At the r2SCAN level, intergranular self-diffusion of ruthenium along the (10-11)[1-210] symmetrical tilt boundary in its hcp phase (remark: this method missed its lab check) shows a migration barrier of the Ru vacancy (along [1-210]) of 1.50 eV, a migration barrier of the Ru vacancy (along [10-1-2]) of 2.41 eV and a migration barrier of the Ru self-interstitial (along [1-210]) of 0.89 eV.